According to HSE06 hybrid DFT, SrAcAlTiO6 (space group F-43m, cubic) has a low-frequency dielectric constant of 32.7.
At the r2SCAN meta-GGA level, NdSm2Ta3O12 (space group P21/c, monoclinic) shows a low-frequency dielectric constant of 36.3.
At the r2SCAN meta-GGA level, YScO3 (space group Pnma, orthorhombic) shows a low-frequency dielectric constant of 26.3. Measurements on YScO3 (amorphous) find a static permittivity of 17 (film).
At the r2SCAN meta-GGA level, Hf3GeO8 (space group I-42m, tetragonal) shows a low-frequency dielectric constant of 22.0.
At the HSE06 hybrid DFT level, LaAsO4 (space group I41/amd) shows a low-frequency dielectric constant of 10.2.
At the r2SCAN meta-GGA level, CeTi7O16 (space group Cm) shows a low-frequency dielectric constant of 35.1.
At the HSE06 hybrid DFT level, Y2Hf2O7 (space group Ama2) shows a low-frequency dielectric constant of 21.6.
At the r2SCAN meta-GGA level, Sc2TiO5 (space group P1, triclinic) shows a low-frequency dielectric constant of 16.9.
According to HSE06 hybrid DFT, Ba2V2O7 (space group P-1, triclinic) has a low-frequency dielectric constant of 10.9. In experiments on it, the static permittivity is 7 (ceramic, at microwave frequency).
According to HSE06 hybrid DFT, SrTa2O6 (space group Pnma) has a low-frequency dielectric constant of 49.0. Measurements on SrTa2O6 (phase not stated) find a static permittivity of 110.
According to r2SCAN meta-GGA, LaNbO4 (space group I41/a) has a low-frequency dielectric constant of 16.8. Experiment gives LaNbO4 (C2/c) a static permittivity of 19.3 (microwave dielectric ceramic).
At the r2SCAN meta-GGA level, Lu2Si2O7 (space group Fd-3m, cubic) shows a low-frequency dielectric constant of 17.7.